Ga$_3$N$_2$P (P31m, no. 157), (10-10) surface, 15.3 Å thin film / GAM / electron affinity 4.33 eV
GaTaO4 (C2/m), (100) surface, 6.0 Å film / HSE03 / electron affinity 2.59 eV
MgZnSe2 (Pmn21), (100) surface, 8.2 Å film / vdW-DF-cx / electron affinity 3.52 eV
SbGaSe2Te (Pm), sheet, 2 layers / r2SCAN+D3(BJ) (remark: doubtful) / electron affinity 5.44 eV
Hg$_3$S$_2$Se (P3m1, no. 156), (11-20) surface, 6.3 Å thin film / HSE06 hybrid DFT / electron affinity 4.40 eV
FeNaO$_6$I (P312, no. 149), (11-20) surface, 5.0 Å thin film / HSE06 hybrid DFT / electron affinity 5.14 eV
CdHg2Zn2Se5 (Imm2), (100) surface, 8.3 Å film / DFT-LDA / electron affinity 4.61 eV
Pb4SnSSe4 (R3m), (11-20) surface, 6.4 Å film / revTPSS / electron affinity 3.82 eV
AuPS$_2$ (Pm, no. 6), free-standing 2D crystal, layer count 3 / DFT-LDA (remark: doubtful) / electron affinity 4.34 eV
SnSrRb$_2$Te$_4$ (I-42m, no. 121), (001) surface, 11.9 Å thin film / PBEsol+D3(BJ) / electron affinity 3.91 eV
AgLiC$_2$ (P-6m2, no. 187), (11-20) surface, 3.8 Å thin film / DFT-LDA / electron affinity 3.96 eV
NiPtHf$_2$Si$_2$ (R3m, no. 160), (11-20) surface, 4.2 Å thin film / HSE12s / electron affinity 3.54 eV
ZnHgBeTe$_3$ (Imm2, no. 44), (010) surface, 6.4 Å thin film / sX-LDA / electron affinity 3.95 eV
BiSbSeTe$_2$, point defect Ge$_{\mathrm{Sb}}$ in a sheet, substituted fraction x = 1/7 / HSE06 hybrid DFT (remark: doubtful) / electron affinity 5.28 eV
HgCaSrP$_2$ (Cmc2$_1$, no. 36), (110) surface, 12.3 Å thin film / HSE06 hybrid DFT / electron affinity 2.06 eV
PbS (P2$_1$/m, no. 11), (010) surface, 4.0 Å thin film / EV93 / electron affinity 2.56 eV; vs measured: PbS (Fm-3m): electron affinity = 4.6 eV (300 K)